CCSD(T) with measured sublimation enthalpies and rev-vdW-DF2's formation energy of the solid run on reaction MoO2Cl2(g) + 3 SiH3CH3(g) → MoSi2(s) + SiCl2(g) + 2 CO(g) + 15/2 H2(g) + CH3(g) finished: ΔHr at 298 K = 3.28 eV
PBEsol on r²SCAN+rVV10 geometries run on rutile cell of 8 TiO2 formula units with substitution of 1 In for Ti and 1 Cl for O, most stable of the configurations tested, unstressed, monoclinic Cm, axes as in ideal rutile with a ≤ b (remark: not checked against measurements) finished: average a-axis dynamical effective charge of titanium = 5.61 e, mean Ti BEC along b = 5.58 e, mean Z*cc(Ti) = 6.55 e, average a-axis dynamical effective charge of indium = 3.83 e, mean In BEC along b = 3.84 e, mean Z*cc(In) = 4.65 e
r²SCAN with HSE06 band edges run on B-tantalum(V) oxide (C2/c), interstitial Fe (remark: a lower state may be missing; such peaks were too low in GaN) finished: peak emission energy Eem for hole capture at charge +2 (if radiative) = 1.65 eV
r2SCAN run on amorphous InGaZnO4 (cooled at 270 K/ps), O atom (bonded to 2 In, 1 Ga and 1 Zn; 3.52 Å from the defect) at interstitial H (charge -1; as H on metal; nearest metals In at 1.8 Å, Zn at 2.1 Å, In at 2.8 Å, Ga at 3.1 Å and Zn at 3.3 Å) (remark: such values missed their lab check; a learned potential made the glass; usually not the lowest form at this charge; includes a lasting rearrangement of the glass) finished: oxygen-17 quadrupolar coupling C_Q = 2.58 MHz, η (EFG) = 0.57
HSE06 run on hexagonal lanthanum(III) oxide (P-3m1), N incorporated on the O sublattice, lattice site of multiplicity 1 and Wyckoff letter a, bonded to 6 La and 6 O, bond lengths averaging 2.94 Å (remark: this charge state isn't settled) finished: nearest-neighbour N–O distance, charge state +3 = 1.25 Å, off-center distance of the N dopant, charge state +3 = 0.26 Å, nearest-neighbour N–O distance, charge state +2 = 1.37 Å, off-center distance of the N dopant, charge state +2 = 0.15 Å, nearest-neighbour N–La distance, charge state 0 = 2.77 Å, off-center distance of the N dopant, charge state 0 = 0.00 Å
PBEsol ΔSCF on r²SCAN+rVV10 geometries run on clean In2O3(111) (bixbyite, space group Ia-3), O atom (in C2H3O2; bonded to C, and to In of the surface; one of 2 alike) of reacted acetic acid (split into C2H3O2 (on In) and H (on O)), θ = 0.56 nm⁻² (remark: other products may be lower) finished: BE(O 1s) relative to E_vac of the surface prior to adsorption (single-line experimental calibration) = 537.04 eV, ΔBE(O 1s) vs. the substrate peak = 1.94 eV
TASK on r²SCAN geometries run on 3C polytype of SiC (F-43m) in which nitrogen substitutes for 1.56% of the carbon atoms (7.6×10²⁰ dopants per cm³), periodically repeated neutral dopants, lattice constants fixed at the undoped r2SCAN values, no SOC (remark: not checked against measurements) finished: EF − EC (undoped host with the same number of electrons in jellium) = 0.451 eV
optB88-vdW//rev-vdW-DF2 run on CuAl (C2/m), (110) surface, outer planes as cut: Al/Cu/Cu/Cu at depths of 0.0/0.2/0.6/1.0 Å, axes: 12.1 × 4.1 × 6.9 Å (remark: not checked against measurements) finished: WF = 4.6 eV
transition-state theory on r²SCAN+rVV10 run on hydrogenated amorphous silicon carbide (a-SiC:H, 42 at.% H, Si40C44H60 cell), reaction Si-C + H2O → Si-OH + H-C of one molecule with one Si-C bond, one 1.9 Å bond, chosen for its low-lying saddle point, between the attacked Si (bonded to 4 C) and the leaving C (bonded to 4 Si, at 86°, 121° and 122° to the bond) (remark: not checked against measurements; the glass is a bond-switching model; no tunnelling or back reaction) finished: log₁₀ A (pre-exponential factor A in s⁻¹, with zero-point correction, 900 °C) = 12.4
RPBE//r²SCAN+rVV10 run on (110) surface of silicon with every outermost atom terminated by a single hydrogen atom, etch step (*Si)SiF3 + HF(g) + NH3(g) → *SiH + NH3(g) + SiF4(g) (HF breaking the last Si-Si back bond, with NH3 as the proton's relay; once the site has reacted with 2 HF), simulation cell of 1.25 nm² (remark: not checked against measurements) finished: co-adsorption energy of the two reactant molecules (negative if bound) = -0.50 eV
PBEsol (partly with r²SCAN force constants) + T-matrix and Boltzmann transport run on zinc-blende AlAs (F-43m), Sn on Al's site, charge +1, no free-carrier scattering, 1e20 defects/cm³ (remark: the same calculation in r2SCAN missed its lab check on dopants that give free carriers; the defect's scattering is probably a little low) finished: lattice contribution to the thermal conductivity at 200 K = 45.4 W/(m K), lattice contribution to the thermal conductivity at 400 K = 25.8 W/(m K), lattice contribution to the thermal conductivity at 600 K = 17.9 W/(m K)
HSE06 on r²SCAN+rVV10 geometries run on vacuum-separated HfO2 (-101) slab containing 8 cation layers and constructed from the monoclinic structure (space group P21/c), εxx = εyy = -1.5%, clean slab (remark: not checked against measurements) finished: surface energy (mean of both faces, relative to the equally strained crystal) = 1.4 J/m^2, energy difference ΔE relative to the undeformed monoclinic (P21/c) bulk crystal = 393.7 meV per cation, energy of the equally strained parent crystal relative to the unstrained bulk monoclinic (P21/c) phase = 15.9 meV per cation, absolute value of the vacuum-level discontinuity across the film = 0.00 eV